Calculated properties

According to r²SCAN+rVV10, a KNbO3(001) thin-film capacitor (polar tetragonal P4mm phase) with VN(001) electrodes at zero bias (short circuit) (16 cation planes thick, ending in NbO2 below and KO above, rock-salt VN strained to fit the film, started as one domain, polarized toward the top interface, polarity named as it started) (remark: not checked against measurements; the film split into two opposed domains, so its polarization and field are only means; carriers spilled into the film in r2SCAN+rVV10, so barriers and fields reflect a pinned band edge, not the interface; rough, as the potential in the film isn't linear) has an electric displacement field at the center of the film of -1.9 μC/cm2.

According to r²SCAN+rVV10, a shorted capacitor of polar (Pca21) Hf0.5Zr0.5O2 (111) between Ru(0001) electrodes (6 cation planes thick, ordered alloy, hcp Ru strained to fit the film, abrupt single-domain model, polarization counted from cubic fluorite, with Sr in place of all the outermost cations and 1 O removed for each outermost cation at its top interface, polarized toward the top interface) (remark: not checked against measurements; rough, as the potential in the film isn't linear) has an electric displacement field at the center of the film of 35.7 μC/cm2.

According to r²SCAN+rVV10, a shorted capacitor of wurtzite GaN (0001) between NbO2-ended SrNbO3(001) electrodes (8 cation planes thick, cubic perovskite SrNbO3 strained to fit the film, single domain) (remark: not checked against measurements; an interface reacted; sensitive to the k-mesh) has an electric displacement field at the center of the film of 134.8 μC/cm2.